AuAgPd2In2 [P3m1] (+3% biaxial strain in the (0001) plane, other dimensions held) was studied in TM, where its DOS within ~0.2 eV of E<sub>F</sub> equals 0.399 states/eV per atom. Within DFT-LDA, Zr2B3 [Cmcm] is found to have a DOS within ~0.2 eV of E<sub>F</sub> of 0.396 states/eV per atom.